Computed values

Formula	Space group	Case	Theory	Magnetization M [μ_B/atom]	expt.
Cu3Rh2Pt	P3m1, #156	in the Ru3Rh2Pt lattice	mBEEF	0.21	-
MnCoPtAl	F-43m, #216	-	r²SCAN	1.25	-
Hf2FeCoAl8	I4/mmm, #139	-	WC	0.08	-
hexagonal close-packed nickel	-	-	HISS	0.97	Ni (fcc, Fm-3m): saturation moment per atom = 0.6 μB